Calculated properties

| crystal | theory | remark | band offset VBM(film) − VBM(substrate) [eV] | band offset CBM(film) − CBM(substrate) [eV] |
|---|---|---|---|---|
| P3121 Te(10-10) on top of Fd-3m Ge(100) | r2SCAN+rVV10 with HSE06 band edges | - | -0.164 | -0.423 |
| I4/mcm SrS2(100) on top of P-3m1 Ge2Sb2Te5(0001) | r2SCAN+rVV10 with HSE06 band edges | - | -0.276 | 1.77 |
| Cc Ga2Se3(010) on top of F-43m ScNiSb(110) | r2SCAN+rVV10 with HSE06 band edges | - | -1.02 | 0.678 |
| P213 RuSi(100) on Fd-3m Si(111), fit 2 | r2SCAN+rVV10 with HSE06 band edges | - | 0.515 | 0.0960 |
| P-3m1 SnS2(0001) on F-43m GaN(110), fit 2 | r2SCAN+rVV10 with HSE06 band edges | - | -1.01 | -1.73 |
| P4mm PbTiO3(100) on top of Fddd Sc2Te3(001) | r2SCAN+rVV10 with HSE06 band edges | - | -2.79 | -0.266 |
| P-4m2 InGaSb2(100) [zincblende (110)] on top of Cmce P(010) | r2SCAN+rVV10 with HSE06 band edges | - | 0.0820 | -0.198 |
| F-43m InP(111)B on top of P-6m2 InSe(0001) | r2SCAN+rVV10 with HSE06 band edges | - | 0.973 | 1.25 |
| R-3m RbDyS2(10-14) on top of Fm-3m PbSe(110) | r2SCAN+rVV10 with HSE06 band edges | 4f levels left out | -1.13 | 1.70 |
| P-6m2 GaSe(0001) on top of Fm-3m Na2Te(111) | r2SCAN+rVV10 with HSE06 band edges | - | -0.838 | -1.78 |
| F-43m TbNiSb(100) on top of Fm-3m NaCl(100) | r2SCAN+rVV10 with HSE06 band edges | 4f levels left out | 5.16 | -1.08 |
| Fm-3m Mg2Sn(110) on top of P212121 Ag2SiO3(001) | r2SCAN+rVV10 with HSE06 band edges | - | 2.08 | 0.0981 |
| P-3m1 TiS2(0001) on top of I4/mmm SnF4(001) | r2SCAN+rVV10 with HSE06 band edges | - | 5.48 | 0.551 |
| P-4m2 HgCdTe2(001) [zincblende (100)] on top of Immm Na2PtO2(010) | r2SCAN+rVV10 with HSE06 band edges | - | -0.0541 | -2.81 |
| P-3m1 Nd2O2S(0001) on Fm-3m CeO2(111) | r2SCAN+rVV10 with HSE06 band edges | 4f levels left out | 0.898 | 1.31 |
| Pnma TlAgTe(001) on top of P3121 Se(10-10) | r2SCAN+rVV10 with HSE06 band edges | - | 0.757 | 0.0613 |